DFT results

CuSnSbO$_{6}$ (space group P4$_{2}$nm, tetragonal) | r2SCAN shifted to the HSE06 gap | refractive index n (λ → ∞) 2.38 | high-frequency dielectric constant ε$_{∞}$ 5.65 | optical constant n at 589 nm 2.73 | optical anisotropy Δn in the long-wavelength limit 0.020 | 589 nm birefringence 0.119 | photon energy at which the direct absorption coefficient reaches 1 μm⁻¹ 2.50 eV
BaLaZnRuO$_{6}$ (space group I$\bar{4}$, tetragonal) | r2SCAN shifted to the HSE06 gap | refractive index n (λ → ∞) 2.37 | high-frequency dielectric constant ε$_{∞}$ 5.63 | optical constant n at 589 nm 2.52 | optical anisotropy Δn in the long-wavelength limit 0.026 | 589 nm birefringence 0.027 | photon energy at which the direct absorption coefficient reaches 1 μm⁻¹ 2.81 eV
KV$_{2}$O$_{4}$(IO$_{3}$)$_{3}$ (space group Ima2, orthorhombic) | r2SCAN shifted to the HSE06 gap | refractive index n (λ → ∞) 2.16 | high-frequency dielectric constant ε$_{∞}$ 4.67 | optical constant n at 589 nm 2.29 | optical anisotropy Δn in the long-wavelength limit 0.301 | 589 nm birefringence 0.422 | Abbe value 9.6
thallium silver scandium bromide TlAgScBr$_{6}$ (space group C2, monoclinic) | r2SCAN+rVV10 shifted to the HSE06 gap | refractive index n (λ → ∞) 3.02 | high-frequency dielectric constant ε$_{∞}$ 9.14 | optical constant n at 589 nm 1.96 | optical anisotropy Δn in the long-wavelength limit 1.353 | 589 nm birefringence 0.283 | photon energy at which the direct absorption coefficient reaches 1 μm⁻¹ 0.79 eV
FeI2Br (space group Imm2) | r2SCAN+U+rVV10 shifted to the HSE06 gap | refractive index n (λ → ∞) 2.39 | high-frequency dielectric constant ε$_{∞}$ 5.73 | optical constant n at 589 nm 3.13 | optical anisotropy Δn in the long-wavelength limit 0.302 | 589 nm birefringence 0.844 | photon energy at which the direct absorption coefficient reaches 1 μm⁻¹ 2.02 eV
C$_{8}$H$_{7}$N$_{3}$O$_{3}$ (space group Cc, monoclinic) | r2SCAN+rVV10 shifted to the HSE06 gap | refractive index n (λ → ∞) 1.96 | high-frequency dielectric constant ε$_{∞}$ 3.84 | optical constant n at 589 nm 2.14 | optical anisotropy Δn in the long-wavelength limit 0.315 | 589 nm birefringence 0.423 | Abbe value 5.2
Ba$_{3}$Mn$_{2}$V$_{4}$O$_{14}$F$_{2}$ (space group C2/m, monoclinic) | r2SCAN+U shifted to the HSE06 gap | refractive index n (λ → ∞) 1.97 | high-frequency dielectric constant ε$_{∞}$ 3.88 | optical constant n at 589 nm 2.03 | optical anisotropy Δn in the long-wavelength limit 0.096 | 589 nm birefringence 0.121 | Abbe value 23
cadmium tetrabromoaluminate (space group C2/m, monoclinic) | r2SCAN+rVV10 shifted to the HSE06 gap | refractive index n (λ → ∞) 1.83 | high-frequency dielectric constant ε$_{∞}$ 3.33 | optical constant n at 589 nm 1.86 | optical anisotropy Δn in the long-wavelength limit 0.052 | 589 nm birefringence 0.057 | Abbe value 31
β-LiZnPO$_{4}$·H$_{2}$O | r2SCAN shifted to the HSE06 gap | refractive index n (λ → ∞) 1.56 | high-frequency dielectric constant ε$_{∞}$ 2.45 | optical constant n at 589 nm 1.58 | optical anisotropy Δn in the long-wavelength limit 0.003 | 589 nm birefringence 0.003 | Abbe value 76
GaZr$_{2}$(PO$_{4}$)$_{3}$ (space group R$\bar{3}$c, rhombohedral) | r2SCAN shifted to the HSE06 gap | refractive index n (λ → ∞) 1.74 | high-frequency dielectric constant ε$_{∞}$ 3.03 | optical constant n at 589 nm 1.77 | optical anisotropy Δn in the long-wavelength limit 0.038 | 589 nm birefringence 0.040 | Abbe value 37
CaH4C4O6 (space group C2221) | r2SCAN shifted to the HSE06 gap | refractive index n (λ → ∞) 1.65 | high-frequency dielectric constant ε$_{∞}$ 2.72 | optical constant n at 589 nm 1.67 | optical anisotropy Δn in the long-wavelength limit 0.152 | 589 nm birefringence 0.161 | Abbe value 61
NaHgMnCl6 (space group C2/c) | r2SCAN+U+rVV10 shifted to the HSE06 gap | refractive index n (λ → ∞) 1.97 | high-frequency dielectric constant ε$_{∞}$ 3.88 | optical constant n at 589 nm 2.46 | optical anisotropy Δn in the long-wavelength limit 0.295 | 589 nm birefringence 0.953 | photon energy at which the direct absorption coefficient reaches 1 μm⁻¹ 2.07 eV
Rb3Hg2Cl2F5 (space group I4/mmm) | r2SCAN shifted to the HSE06 gap | refractive index n (λ → ∞) 1.65 | high-frequency dielectric constant ε$_{∞}$ 2.74 | optical constant n at 589 nm 1.68 | optical anisotropy Δn in the long-wavelength limit 0.072 | 589 nm birefringence 0.079 | Abbe value 31
CsNdNb2O7 (space group P4/mmm) | r2SCAN shifted to the HSE06 gap | refractive index n (λ → ∞) 2.03 | high-frequency dielectric constant ε$_{∞}$ 4.13 | optical constant n at 589 nm 2.08 | optical anisotropy Δn in the long-wavelength limit 0.049 | 589 nm birefringence 0.044 | Abbe value 30
MgRuTaO6 (space group P42nm) | r2SCAN shifted to the HSE06 gap | refractive index n (λ → ∞) 2.48 | high-frequency dielectric constant ε$_{∞}$ 6.17 | optical constant n at 589 nm 2.75 | optical anisotropy Δn in the long-wavelength limit 0.082 | 589 nm birefringence 0.042 | photon energy at which the direct absorption coefficient reaches 1 μm⁻¹ 2.46 eV
KTa(PO$_{4}$)$_{2}$ (space group P$\bar{3}$, trigonal) | r2SCAN shifted to the HSE06 gap | refractive index n (λ → ∞) 1.68 | high-frequency dielectric constant ε$_{∞}$ 2.82 | optical constant n at 589 nm 1.71 | optical anisotropy Δn in the long-wavelength limit 0.020 | 589 nm birefringence 0.020 | Abbe value 36